Computed values

amorphous gallium zinc oxide with an atomic Ga:Zn ratio of 2:1, O atom (bonded to 2 Ga and 1 Zn at 1.80 to 2.02 Å), quenched, defect-free, sample ID 1; LAK on r2SCAN geometries (remark: such values missed their lab check; a learned potential made the glass); NQCC C_Q for ¹⁷O 4.65 MHz
isolated neutral Na–Hg atom pair, zero of energy at infinitely separated atoms, lowest electronic state obtained; scalar-relativistic PBE0 (remark: not checked against measurements); interaction potential at an internuclear distance of 0.6 Å 743.7 eV; interaction potential at an internuclear distance of 0.7 Å 439.6 eV; interaction potential at an internuclear distance of 0.8 Å 272.5 eV; interaction potential at an internuclear distance of 0.9 Å 174.7 eV; interaction potential at an internuclear distance of 1 Å 114.3 eV; interaction potential at an internuclear distance of 1.1 Å 75.55 eV
baddeleyite-type HfO2, C_O-V_O, most stable configuration of each charge state; hybrid DFT (HSE06) (remark: not checked against measurements); V_rel (q = 0) 4.4 Å3; dE_f/dε for biaxial strain in the (001) plane, tension positive, q = 0 -47 meV/%; formation energy change per unit tensile strain under [100] uniaxial stress, defect charge 0 -31 meV/%
gas-phase reaction Ge(NH2)2 → Ge(NH2) + NH2; ωB97M-V//PBE0-D3(BJ) (remark: not checked against measurements); bond dissociation energy at 298 K (as an enthalpy) 354.2 kJ/mol; ΔG (298 K, 1 bar) 309 kJ/mol; ΔG (500 K, 1 bar) 278 kJ/mol; ΔG (700 K, 1 bar) 249 kJ/mol